Calculated properties

1. D022 tantalum trialuminide, biaxially strained by -1% in the (100) plane: PET-OMat-S (machine-learned potential) strain energy 2.355 meV per atom, mean in-plane stress σ_∥ (positive = tensile) -2.443 GPa
2. hexagonal Ni3W in P63/mmc: MACE-MPA-0 (machine-learned potential) formation energy from the elements -0.1 eV/atom
3. Hg5Se4Te in R3m, -1.2% uniaxial strain along [0001]: SevenNet-0 (machine-learned potential) strain energy 0.479 meV per atom, uniaxial stress (tension positive) -0.399 GPa
4. tetragonal Al2InN3 in I-4m2, biaxially strained by +0.5% in the (001) plane: HSE computed E_g 2.9 eV